Simulation summary

Q: What does HSE06 give for tetragonal Sr3Mo2Se7 [I4/mmm] (remark: doubtful: it includes the strain energy of another functional's geometry)?
A: The formation energy is -1.08 eV/atom.